First-principles data

| crystal | space group | method | calculated band gap [eV] |
|---|---|---|---|
| LaTlI | P-3m1 | rVV10 | 0.33 |